Computed values

isolated Nb⁰–Hg⁰ atom pair, lowest electronic state found, spin-unrestricted by scalar-relativistic r²SCAN -> mean-square total spin ⟨S²⟩ at a distance of 1.4 Å 8.76, mean-square total spin ⟨S²⟩ at a distance of 1.5 Å 8.76, mean-square total spin ⟨S²⟩ at a distance of 1.6 Å 8.76, mean-square total spin ⟨S²⟩ at a distance of 1.8 Å 8.76, mean-square total spin ⟨S²⟩ at a distance of 2 Å 8.76, mean-square total spin ⟨S²⟩ at a distance of 2.2 Å 8.76
isolated Ne⁰–Ta⁰ atom pair, lowest electronic state found, spin-unrestricted by scalar-relativistic r²SCAN -> mean-square total spin ⟨S²⟩ at a distance of 2 Å 3.78, mean-square total spin ⟨S²⟩ at a distance of 2.2 Å 3.79, mean-square total spin ⟨S²⟩ at a distance of 2.4 Å 3.79, mean-square total spin ⟨S²⟩ at a distance of 2.6 Å 3.79, mean-square total spin ⟨S²⟩ at a distance of 2.8 Å 3.79, mean-square total spin ⟨S²⟩ at a distance of 3 Å 3.79
isolated Mg⁰–Cd⁰ atom pair, lowest electronic state found, spin-unrestricted by scalar-relativistic r²SCAN -> mean-square total spin ⟨S²⟩ at a distance of 0.5 Å 0.00, mean-square total spin ⟨S²⟩ at a distance of 0.6 Å 0.00, mean-square total spin ⟨S²⟩ at a distance of 0.7 Å 0.00, mean-square total spin ⟨S²⟩ at a distance of 0.8 Å 2.01, mean-square total spin ⟨S²⟩ at a distance of 0.9 Å 6.00, mean-square total spin ⟨S²⟩ at a distance of 1 Å 2.31
isolated Sr⁰–Cs⁰ atom pair, lowest electronic state found, spin-unrestricted by scalar-relativistic r²SCAN -> mean-square total spin ⟨S²⟩ at a distance of 1.4 Å 3.76, mean-square total spin ⟨S²⟩ at a distance of 1.5 Å 3.76, mean-square total spin ⟨S²⟩ at a distance of 1.6 Å 0.76, mean-square total spin ⟨S²⟩ at a distance of 1.8 Å 0.76, mean-square total spin ⟨S²⟩ at a distance of 2 Å 0.88, mean-square total spin ⟨S²⟩ at a distance of 2.2 Å 0.85
isolated Ne⁰–Ru⁰ atom pair, lowest electronic state found, spin-unrestricted by scalar-relativistic r²SCAN -> mean-square total spin ⟨S²⟩ at a distance of 0.2 Å 2.01, mean-square total spin ⟨S²⟩ at a distance of 0.25 Å 2.03, mean-square total spin ⟨S²⟩ at a distance of 0.3 Å 2.02, mean-square total spin ⟨S²⟩ at a distance of 0.35 Å 2.01, mean-square total spin ⟨S²⟩ at a distance of 0.4 Å 2.01, mean-square total spin ⟨S²⟩ at a distance of 0.45 Å 2.01
isolated Be⁰–Ga⁰ atom pair, lowest electronic state found, spin-unrestricted by scalar-relativistic r²SCAN -> mean-square total spin ⟨S²⟩ at a distance of 1.4 Å 3.76, mean-square total spin ⟨S²⟩ at a distance of 1.5 Å 3.76, mean-square total spin ⟨S²⟩ at a distance of 1.6 Å 3.76, mean-square total spin ⟨S²⟩ at a distance of 1.8 Å 3.76, mean-square total spin ⟨S²⟩ at a distance of 2 Å 1.02, mean-square total spin ⟨S²⟩ at a distance of 2.2 Å 0.97
an isolated pair of neutral Br and W atoms, lowest electronic state found, spin-unrestricted by scalar-relativistic r²SCAN -> mean-square total spin ⟨S²⟩ at a distance of 0.35 Å 0.76, mean-square total spin ⟨S²⟩ at a distance of 0.4 Å 0.77, mean-square total spin ⟨S²⟩ at a distance of 0.45 Å 3.75, mean-square total spin ⟨S²⟩ at a distance of 0.5 Å 0.78, mean-square total spin ⟨S²⟩ at a distance of 0.6 Å 0.76, mean-square total spin ⟨S²⟩ at a distance of 0.7 Å 0.76
isolated La⁰–Hg⁰ atom pair, lowest electronic state found, spin-unrestricted by scalar-relativistic r²SCAN -> mean-square total spin ⟨S²⟩ at a distance of 0.4 Å 0.76, mean-square total spin ⟨S²⟩ at a distance of 0.45 Å 0.76, mean-square total spin ⟨S²⟩ at a distance of 0.5 Å 0.75, mean-square total spin ⟨S²⟩ at a distance of 0.6 Å 0.75, mean-square total spin ⟨S²⟩ at a distance of 0.7 Å 3.76, mean-square total spin ⟨S²⟩ at a distance of 0.8 Å 3.80
isolated Y⁰–La⁰ atom pair, lowest electronic state found, spin-unrestricted by scalar-relativistic r²SCAN -> mean-square total spin ⟨S²⟩ at a distance of 0.35 Å 0.00, mean-square total spin ⟨S²⟩ at a distance of 0.4 Å 0.00, mean-square total spin ⟨S²⟩ at a distance of 0.45 Å 0.00, mean-square total spin ⟨S²⟩ at a distance of 0.5 Å 6.01, mean-square total spin ⟨S²⟩ at a distance of 0.6 Å 2.01, mean-square total spin ⟨S²⟩ at a distance of 0.7 Å 6.01
isolated Ca⁰–Br⁰ atom pair, lowest electronic state found, spin-unrestricted by scalar-relativistic r²SCAN -> mean-square total spin ⟨S²⟩ at a distance of 0.6 Å 0.75, mean-square total spin ⟨S²⟩ at a distance of 0.7 Å 0.75, mean-square total spin ⟨S²⟩ at a distance of 0.8 Å 0.75, mean-square total spin ⟨S²⟩ at a distance of 0.9 Å 0.75, mean-square total spin ⟨S²⟩ at a distance of 1 Å 3.75, mean-square total spin ⟨S²⟩ at a distance of 1.1 Å 3.75
an isolated pair of neutral Te and Bi atoms, lowest electronic state found, spin-unrestricted by scalar-relativistic r²SCAN -> mean-square total spin ⟨S²⟩ at a distance of 1.5 Å 0.76, mean-square total spin ⟨S²⟩ at a distance of 1.6 Å 0.76, mean-square total spin ⟨S²⟩ at a distance of 1.8 Å 0.76, mean-square total spin ⟨S²⟩ at a distance of 2 Å 0.76, mean-square total spin ⟨S²⟩ at a distance of 2.2 Å 0.76, mean-square total spin ⟨S²⟩ at a distance of 2.4 Å 0.76
isolated Zr⁰–Ba⁰ atom pair, lowest electronic state found, spin-unrestricted by scalar-relativistic r²SCAN -> mean-square total spin ⟨S²⟩ at a distance of 0.35 Å 0.00, mean-square total spin ⟨S²⟩ at a distance of 0.4 Å 0.00, mean-square total spin ⟨S²⟩ at a distance of 0.45 Å 2.00, mean-square total spin ⟨S²⟩ at a distance of 0.5 Å 6.01, mean-square total spin ⟨S²⟩ at a distance of 0.6 Å 0.00, mean-square total spin ⟨S²⟩ at a distance of 0.7 Å 2.31